Simulation summary

InGaZnO4 in a low-density amorphous state at 5.24 g/cm³, In atom (bonded to 4 O at 2.04 to 2.28 Å), no defects, quench #2 by LAK on r2SCAN geometries (remark: such values missed their lab check, which had only other elements; a learned potential made the glass) → ¹¹⁵In nuclear quadrupole coupling constant (C_Q) -419 MHz